- Ca<sub>3</sub>LaB<sub>3</sub>O<sub>9</sub> (No. 40): r²SCAN heat of formation -3.18 eV atom⁻¹
- CdAuNb<sub>6</sub> (No. 200): r²SCAN (remark: the magnetic order is undecided) magnetic moment 0.20 μB/atom
- BiTlSe<sub>2</sub> (No. 166): r²SCAN density 7.86 g/cm^3, E<sub>hull</sub> (compound itself excluded from the hull) -49 meV atom⁻¹, E<sub>coh</sub> 2.86 eV atom⁻¹
- Pb<sub>2</sub>TlBr<sub>5</sub> (No. 140): HSE06+D3 calculated smallest direct band-gap energy E<sub>g</sub>,dir 3.83 eV, density 6.83 g/cm^3, E<sub>hull</sub> (compound itself excluded from the hull) -14 meV atom⁻¹
- AlInSiS<sub>4</sub> (No. 23): HSE calculated smallest direct band-gap energy E<sub>g</sub>,dir 3.55 eV
- GeTe (No. 36): r²SCAN+rVV10 with independent particles and HSE06's gap electronic contribution to the relative permittivity at the independent-particle level 18.48, difference in optical absorption threshold between polarizations 0.04 eV, maximum theoretical power conversion efficiency (PCE) of a solar absorber layer 30 nm thick 13.1 %, α(589 nm) 38.90 per μm; vs lab value: GeTe (R3m): electronic permittivity = 36 (295 K)
- Ga<sub>2</sub>SrTe<sub>4</sub> (No. 97): r²SCAN magnetic moment 0.00 μB/atom
- Hf<sub>2</sub>MgN<sub>3</sub> (No. 164): r²SCAN+rVV10, for the best-conducting or the mean polarisation interband onset energy (interband ε₂ = 1, best-conducting or average polarisation) 1.63 eV, lowest plasmon energy for the most conductive or the average polarisation 1.65 eV